RbLiZnTe₂ (space group No. 119), on the lattice of KLiZnTe2 by PET-OMAD-S (machine-learned potential) → elastic constant C44 13.42 GPa, Poisson's ratio (Hill average) 0.268, longitudinal speed of sound in a polycrystal 3.070 km/s, transverse speed of sound in a polycrystal 1.728 km/s, elastic Debye temperature 189.5 K
SrZn₂Au₂Al₂ (space group No. 166) by PET-OMat-S (machine-learned potential) → elastic constant C11 103.7 GPa, elastic constant C12 63.42 GPa, elastic constant C13 39.01 GPa, elastic constant C33 68.85 GPa, elastic constant C44 -10.91 GPa